Computed values

We ran r2SCAN+U and HSE06 on orthorhombic CoSr4SbO8 [#65] (remark: has imaginary modes) and found that its static dielectric constant ε0 is 20. We ran r2SCAN+rVV10 on hexagonal SrBa2I6 [#189] (calculated at 300 K) and found that its frequency ω at which the normalized cumulative κL reaches 50% is 29 1/cm and its frequency ω at which the normalized cumulative κL reaches 90% is 85 1/cm. When holes in monoclinic Li4SeO5 [#15] is calculated with r2SCAN+SOC, the absolute Seebeck coefficient S(T = 900 K) at doping level N = 1e+18 cm⁻³ is 824 μV K⁻¹, the absolute Seebeck coefficient S(T = 900 K) at doping level N = 1e+19 cm⁻³ is 626 μV K⁻¹, the absolute Seebeck coefficient S(T = 900 K) at doping level N = 1e+20 cm⁻³ is 428 μV K⁻¹ and the absolute Seebeck coefficient S(T = 900 K) at doping level N = 1e+21 cm⁻³ is 232 μV K⁻¹. When langbeinite-type Be3Zn2K2F12 is calculated with DFT-r2SCAN (remark: has imaginary modes), the largest imaginary phonon frequency is -34 1/cm, the max. phonon frequency is 933 1/cm and the maximum ωLO(Γ) is 929 1/cm. When Tl3AsO4 [P63] (at 300 K) is calculated with DFT-r2SCAN, the κL is 0.66 W/m·K, the lattice thermal conductivity κ_pure of isotopically pure material is 0.67 W/m·K, the phonon thermal conductivity κph in grains of size 100 nm is 0.57 W/m·K, the lattice thermal diffusivity is 0.41 mm²/s, the CV per unit volume is 1.61 MJ/(m³ K) and the mode-heat-capacity-weighted average anharmonic linewidth as a percentage of frequency is 5.1. We ran r2SCAN+U on AgCr(PO4)2 [P-1] (at 600 K) and found that its median phonon MFP for thermal transport is 7.2 nm, its median group velocity vg of the heat carriers is 2.8 km s⁻¹ and its median lifetime of heat-carrying phonons is 3.2 ps. We ran DFT-r2SCAN on hexagonal Be3ZnRbF9 [#188] and found that its single-axis rms displacement u_rms (Rb, 298 K) is 0.160 Å, its single-axis rms displacement u_rms (Zn, 298 K) is 0.103 Å, its single-axis rms displacement u_rms (Be, 298 K) is 0.104 Å and its single-axis rms displacement u_rms (F, 298 K) is 0.142 Å. When holes in tetragonal Cd3HgTe4 [#115] is calculated with HSE06+SOC, the absolute Seebeck coefficient S(T = 900 K) at doping level N = 1e+18 cm⁻³ is 555 μV K⁻¹, the absolute Seebeck coefficient S(T = 900 K) at doping level N = 1e+19 cm⁻³ is 402 μV K⁻¹, the absolute Seebeck coefficient S(T = 900 K) at doping level N = 1e+20 cm⁻³ is 212 μV K⁻¹ and the absolute Seebeck coefficient S(T = 900 K) at doping level N = 1e+21 cm⁻³ is 80 μV K⁻¹. We ran r2SCAN+rVV10 on monoclinic MnSbSe4 [#12] and found that its calculated SOC-corrected band gap is 0.00 eV. When holes in chalcopyrite ZnSnN2 [I-42d] is calculated with r2SCAN+SOC (remark: The undoped crystal's own electrons and holes change the coefficient by 10 μV/K or more up to 10¹⁹ per cm³ at 600 K and up to 10²⁰ at 900 K, and the second set's often at heavier doping and lower temperature too. Those values, of which some even have their sign reversed, hang on the gap, and on giving electrons and holes the same relaxation time. r2SCAN usually makes a gap too narrow. HSE06 gives these bands a gap of 1.18 eV), the absolute Seebeck coefficient S(T = 600 K) at doping level N = 1e+18 cm⁻³ is -3 μV K⁻¹, the absolute Seebeck coefficient S(T = 600 K) at doping level N = 1e+19 cm⁻³ is 495 μV K⁻¹, the absolute Seebeck coefficient S(T = 600 K) at doping level N = 1e+20 cm⁻³ is 327 μV K⁻¹ and the absolute Seebeck coefficient S(T = 600 K) at doping level N = 1e+21 cm⁻³ is 146 μV K⁻¹. We ran r2SCAN+rVV10 on trigonal Mg2SrSb2 [#164] and found that its root-mean-square displacement of strontium along the c axis at 298 K is 0.104 Å, its Sr RMS displacement ⊥ c at 298 K is 0.106 Å, its root-mean-square displacement of magnesium along the c axis at 298 K is 0.109 Å, its Mg RMS displacement ⊥ c at 298 K is 0.109 Å, its root-mean-square displacement of antimony along the c axis at 298 K is 0.096 Å and its Sb RMS displacement ⊥ c at 298 K is 0.094 Å. We ran DFT-r2SCAN on triclinic AgSiF6 [#2] (calculated at 600 K) and found that its κL is 1.8 W/m·K, its lattice thermal conductivity κ_pure of isotopically pure material is 1.8 W/m·K, its phonon thermal conductivity κph in grains of size 100 nm is 1.6 W/m·K, its lattice thermal diffusivity is 0.55 mm²/s, its CV per unit volume is 3.18 MJ/(m³ K) and its mode-heat-capacity-weighted average anharmonic linewidth as a percentage of frequency is 7.8. We ran r2SCAN+SOC on holes in rhombohedral V2CaSr2O8 [#166] and found that its absolute Seebeck coefficient S(T = 900 K) at doping level N = 1e+18 cm⁻³ is 855 μV K⁻¹, its absolute Seebeck coefficient S(T = 900 K) at doping level N = 1e+19 cm⁻³ is 657 μV K⁻¹, its absolute Seebeck coefficient S(T = 900 K) at doping level N = 1e+20 cm⁻³ is 458 μV K⁻¹ and its absolute Seebeck coefficient S(T = 900 K) at doping level N = 1e+21 cm⁻³ is 260 μV K⁻¹. We ran r2SCAN+SOC on holes in monoclinic WO5Te [#9] and found that its absolute Seebeck coefficient S(T = 600 K) at doping level N = 1e+18 cm⁻³ is 707 μV K⁻¹, its absolute Seebeck coefficient S(T = 600 K) at doping level N = 1e+19 cm⁻³ is 509 μV K⁻¹, its absolute Seebeck coefficient S(T = 600 K) at doping level N = 1e+20 cm⁻³ is 316 μV K⁻¹ and its absolute Seebeck coefficient S(T = 600 K) at doping level N = 1e+21 cm⁻³ is 146 μV K⁻¹. We ran DFT-r2SCAN on orthorhombic InAsO4 [#63] and found that its static dielectric constant ε0 is 9. We ran r2SCAN+rVV10 on hexagonal Ba3SbBO3 [#194] (calculated at 600 K) and found that its median phonon MFP for thermal transport is 12 nm, its median group velocity vg of the heat carriers is 2.1 km s⁻¹ and its median lifetime of heat-carrying phonons is 5.3 ps.